Calculations on monolayer GaInS3 in the α-In2Se3 structure with atomic sequence S–Ga–S–In–S from bottom to top (the polar form is the one with its fourfold metal below, uniform polarization reversal at fixed lattice, starting with the fourfold metal below and sixfold above, s is the path length over all atoms) with r2SCAN+rVV10 (remark: not checked against measurements) yield an energy relative to the start at s = 2.21 Å of 368.6 meV per 5-atom cell, an energy relative to the start at s = 2.55 Å of 463.0 meV per 5-atom cell, an energy relative to the start at s = 2.88 Å of 531.6 meV per 5-atom cell, an energy relative to the start at s = 3.18 Å of 557.9 meV per 5-atom cell, an energy relative to the start at s = 3.51 Å of 562.1 meV per 5-atom cell and an energy relative to the start at s = 3.85 Å of 560.6 meV per 5-atom cell.